Calculated properties

Task: estimate the r2SCAN meta-GGA result for Cr4MnAl2 (space group I4/mmm).
Answer: bulk modulus 107 GPa